| formula | symmetry | case | functional | remark | result |
|---|---|---|---|---|---|
| Ga2O3 in the amorphous state | - | O atom (bonded to 3 Ga; 3.24 Å from the defect) at an O vacancy (charge 0; the missing O was bonded to 3 Ga; nearest metals Ga at 1.4 Å, Ga at 1.5 Å, Ga at 2.8 Å, Ga at 3.2 Å and Ga at 3.3 Å) | LAK on r2SCAN geometries | such values missed their lab check; a learned potential made the glass | ¹⁷O quadrupolar coupling constant C_Q 6.36 MHz |
| amorphous In-Ga-Zn-O (In:Ga:Zn = 2:1:1) | - | O atom (neighbours Ga at 1.85 Å (which has 3 O), Zn at 1.93 Å (5 O), In at 2.07 Å (5 O); 2.33 Å from the defect) at an O vacancy (charge 0; the missing O was bonded to 1 In and 2 Ga; nearest metals Ga at 1.1 Å, Ga at 1.7 Å, In at 2.6 Å, In at 3.0 Å and Zn at 3.3 Å) | LAK ΔSCF on r2SCAN geometries | not checked against measurements; a learned potential made the glass | O 1s core-level binding energy shift relative to the O average in the defect-free film -0.21 eV |
| zinc-blende CdTe | F-43m | Mo on Cd's site, net spin 3 μB at charge +1 and 4 μB at charge 0 | HISS | from an extrapolated curve; such barriers missed their lab check, and real ones can be far lower | electron capture barrier E_b (classical, CCD, initial charge state q = +1) 0.42 eV; classical hole capture barrier at charge 0 from the configuration coordinate diagram 0.19 eV |
| bare Co(0001) surface | - | surface Co atom (bonded to 9 Co, and to N of the adsorbate; 0.2 Å above the adsorbate-free surface's top heavy atom) beside reacted SiMe3(NHSiMe3) (split into C5H16NSi2 (on Co) and CH3 (on Co)), areal coverage of 0.68 per square nanometer | r2SCAN on r2SCAN+rVV10 geometries | other products may be lower | Bader charge on Co in the ground state 0.16 e; final-state Bader charge of Co, including the core-hole charge 0.04 e; Co local magnetic moment (spin part, ground state) 1.80 μ_B; Co local magnetic moment (spin part, with core hole) 0.50 μ_B |
| a single Mg adatom at an A step (with a square microfacet) of Cu(111) | - | - | r2SCAN+rVV10 | this method missed its lab check on barriers | hopping activation energy on the upper side of the step, on the terrace 0.027 eV; step-edge diffusion barrier (hopping along the step's foot) 0.159 eV; step-descent barrier by hopping, from the upper step edge 0.488 eV; E_ES (hopping), descent saddle relative to terrace saddle 0.494 eV; step-edge exchange barrier for downward transport, referenced to the adatom at the upper edge 0.574 eV; ES barrier for descent by exchange, E_saddle(step) − E_saddle(terrace) 0.581 eV |
| amorphous InGaO_x (In/Ga = 1/1) | - | O atom (bonded to 2 In and 1 Ga; 2.97 Å from the defect) at interstitial H (charge +1; as a hydroxyl; nearest metals Ga at 2.5 Å, In at 2.7 Å, In at 2.7 Å, Ga at 2.8 Å and In at 3.1 Å) | r2SCAN | not checked against measurements; a learned potential made the glass; without the cell's charged background, about 0.2 eV higher per unit of positive charge; with the core hole its sign may differ | initial-state oxygen 1s core-electron binding energy minus its mean value in the film without defects 0.15 eV; O 1s binding energy shift without final-state effects, relative to the same atom in the absence of the defect 0.02 eV |
| monoclinic hafnium dioxide | - | pair made of substitutional W on the Hf site and an O vacancy, charge +1, spin 1/2, on the O site with 4 Hf at a mean 2.20 Å, about C1 symmetry, nucleus: Hf with 6 O at 2.04 to 2.20 Å, 3.4 Å from the atom with the most spin | r2SCAN on HSE06 geometries | - | N↑ − N↓ in the atom's Voronoi cell -0.022 electrons |
| amorphous In-Ga-Zn-O (In:Ga:Zn = 1:3:6) | - | O atom (neighbours Zn at 1.93 Å (which has 4 O), Zn at 1.95 Å (4 O), Zn at 1.98 Å (3 O), Zn at 2.17 Å (5 O); 3.12 Å from the defect) at interstitial H (charge -1; as H on metal; nearest metals Zn at 1.6 Å, In at 2.2 Å, Zn at 2.6 Å, Ga at 2.7 Å and Ga at 3.1 Å) | r2SCAN ΔSCF | not checked against measurements; a learned potential made the glass; usually not the lowest form at this charge; includes a lasting rearrangement of the glass; without the cell's charged background, about 0.2 eV higher per unit of positive charge | O 1s core-level binding energy shift relative to the O average in the defect-free film -0.14 eV |
| hydroxylated monoclinic ZrO2(001), with 7.5 bridging OH per nm² | - | band of the Zr-O stretch of O bonded to Mo and Zr (one mode per cell) at the reacting site after the step O-H* + MoO2Cl2 → O-MoO2Cl* + HCl, 1.1 nm² cell | r2SCAN+rVV10 | the product may have lower forms; less sure, as it couples to atoms that were held | contribution of the assigned motion to the band 32 % |
| the reaction SiH2I2* → SiHI2* + H* on Si-terminated tetragonal MoSi2(112) precovered with 6.5 Br per nm² | - | 1.24 nm² cell | harmonic transition-state theory on optB88-vdW//rev-vdW-DF2 | the same calculation in rev-vdW-DF2 missed its lab check on clean surfaces' barriers; the surface itself rearranges; the layer has a lower arrangement that the search missed; the layer rearranges into a higher form than its reference, and a lower one may exist | log10 of the forward rate coefficient in s⁻¹ at 200 °C -3.6; log10 of the forward rate coefficient in s⁻¹ at 300 °C -0.7; log10 of the forward rate coefficient in s⁻¹ at 400 °C 1.3 |
| Pca2₁ HfO2 with 6.25% La on cation sites, compensated by vacancies on 1.56% of O sites | - | (111) epitaxial film, biaxial strain of +2%, alloy modelled by one Hf30La2O63 SQS, spatially uniform switching via a tetragonal structure | r2SCAN | not checked against measurements; the tetragonal structure is distorted | ferroelectric switching barrier 54.1 meV per formula unit; ΔE between final and initial polarization states, E_final − E_initial, with dopants kept on their original sites 37.6 meV per formula unit; ½ΔP on switching, c-axis component 39.8 μC/cm² |
| the gas-phase addition Mo((CH3)3CN)2Cl2 + HCl → Mo((CH3)3CNH)((CH3)3CN)Cl3 | - | - | transition-state theory with Eckart tunneling on ωB97M-V//ωB97X-D3(BJ) | not checked against measurements; may be far slower at low pressure | log10 k at 100 °C (high-pressure limit, k in cm³ molecule⁻¹ s⁻¹) -15.6; log10 k at 200 °C (high-pressure limit, k in cm³ molecule⁻¹ s⁻¹) -15.2; log10 k at 300 °C (high-pressure limit, k in cm³ molecule⁻¹ s⁻¹) -14.9; log10 k at 400 °C (high-pressure limit, k in cm³ molecule⁻¹ s⁻¹) -14.7 |